Simulation summary

When tetragonal Co2NiSi6 (I4/mmm) (biaxially strained by -1% in the (001) plane) is calculated with GFN1-xTB (tight binding), the strain energy is 1.012 meV/atom and the average in-plane stress (tensile positive) is -1.176 GPa.
When orthorhombic Pt2Pd4GeSi2 (Amm2) (uniaxial strain ∥ [001]: +1.6%) is calculated with SevenNet-l3i5 (machine-learned potential), the strain energy is 0.819 meV/atom and the σ (uniaxial, tension positive) is 1.077 GPa.
We ran PET-OMAD-S (machine-learned potential) on alpha-lead(II) fluoride (Pnma) (biaxially strained by +3.6% in the (001) plane) and found that its strain energy is 8.997 meV/atom and its average in-plane stress (tensile positive) is 2.381 GPa.
We ran PET-OMat-S (machine-learned potential) on tetragonal lithium manganese arsenate (I-4) (ε = +1.6% along [001], all other strain components zero) and found that its strain energy is 0.644 meV/atom and its σ (uniaxial, tension positive) is 0.913 GPa.